DFT results

r2SCAN predicts that rhombohedral YAlB₂O₆ (space group R3̄) has an average volume per atom of 10 Å^3/atom. r2SCAN gives monoclinic Cu₃Lu₂K₃S₆ (space group C2/m) an average volume per atom of 22 Å^3/atom. r2SCAN predicts that ZnBeS2 (space group I-42d) has a heat of formation of -1.1 eV atom⁻¹. PBE predicts that the rhombohedral Sn₂Au₇Ba₂Cs₂(0001) surface (space group R3̄m) has a surface formation energy of 0.1 J m⁻².